* SrInAlTe4 [P4/nbm]: PBEsol (remark: without LO-TO splitting) highest-frequency Γ mode without LO–TO splitting 316 cm-1
* InGa2NAs2 [Imm2]: HSE06 (remark: without LO-TO splitting) highest-frequency Γ mode without LO–TO splitting 446 cm-1
* TlCdRhCl6 [P312], +1% biaxial strain in the (10-10) plane, other dimensions held: PBEsol E(ε) − E(0) 0.787 meV/atom, average in-plane stress (tensile positive) 0.447 GPa
* LaEu3Po4 [Pm-3m]: PBEsol E_form -1.37 eV atom⁻¹